DFT results

Compound & Case & Functional & Remark & TS imaginary frequency (lower bound) [cm-1] \\
\hline
β-Si$_{3}$N$_{4}$(0001) at 6.0 Si-H/nm² plus 6.0 NH/nm² & etch step (*N)2(*NH)SiH + HF(g) + HF(g) → (*N)2SiHF···*NH2 + HF(g) (HF adding across the Si-N back bond (to *NH), with a second HF as the proton's relay), periodic slab with a lateral area of 1.50 nm² & r2SCAN+rVV10 & so low a frequency is only rough & 163 \\
(101) face of α-cristobalite (SiO$_{2}$) bearing 4.9 single silanols (≡Si–OH) per square nanometre & reaction Si-O-H* + SiCl4 → Si-O-SiCl3* + HCl (next cycle's ligand exchange; following O-H* + SiCl4 → O-SiCl3* + HCl and then O-SiCl3* + H2O → O-SiCl2(OH)* + HCl and then O-SiCl2(OH)* + H2O → O-SiCl(OH)2* + HCl and then O-SiCl(OH)2* + H2O → O-Si(OH)3* + HCl; the grafted Si is bonded to one O of the surface), periodic cell with a 1.63 nm² cross section & r2SCAN+rVV10 & so low a frequency is only rough & 131 \\